compound & space group & method & density [g/cm³] & energy above competing phases [meV/atom] & cohesive energy [eV/atom] \\
\hline
BaSrO2 & R-3m & r2SCAN+rVV10 & 5.64 & 22 & 5.38 \\